Simulation summary

We ran HISS on a neutral O vacancy (site 1 of 5) in LaBSiO5 (P31) (24-atom cell) and found that its calculated largest gap near E$_{F}$ is 5.975 eV and its calculated HOMO-LUMO gap is 5.975 eV. When substitutional Ca on the Mg site (CaMg) in wurtzite magnesium selenide (#186) (1/18 substitution) is calculated with DSH, the calculated largest gap near E$_{F}$ is 4.616 eV and the calculated HOMO-LUMO gap is 4.616 eV. Experimentally, undoped MgSe (zinc blende, F-43m) has a band gap of 4.05 eV (300 K). When a neutral Br vacancy (site 2 of 3) in TiBr2I (Amm2) (32-atom cell) is calculated with HSE06+D3(BJ), the calculated largest gap near E$_{F}$ is 1.479 eV and the calculated HOMO-LUMO gap is 0.000 eV. We ran HSE on substitutional Rh on the P site (RhP) in CuPN$_{2}$ (#122) (25% Rh doping) and found that its calculated largest gap near E$_{F}$ is 1.141 eV and its calculated HOMO-LUMO gap is 0.984 eV. When RbNaHg$_{2}$Br$_{6}$ (#148) is calculated with revM11, the calculated largest gap near E$_{F}$ is 7.682 eV and the calculated HOMO-LUMO gap is 7.682 eV. When substitutional B on the Al site (BAl) in chalcopyrite silver aluminum sulfide (1/10 substitution) is calculated with DD-PBE0, the calculated largest gap near E$_{F}$ is 3.395 eV and the calculated HOMO-LUMO gap is 3.395 eV. Measurements on undoped AgAlS2 (chalcopyrite, I-42d) find a band gap of 3.13 eV. When P substituting for N in Mg2SnSiN4 (I-42m) (25% P) is calculated with HSE, the calculated largest gap near E$_{F}$ is 1.035 eV and the calculated HOMO-LUMO gap is 1.035 eV. When 2H-ScCuO$_{2}$ is calculated with DD-r²SCANH, the calculated largest gap near E$_{F}$ is 4.019 eV and the calculated HOMO-LUMO gap is 4.019 eV. When ScCuO2 (phase not stated) is measured, the optical gap is 3.3 eV.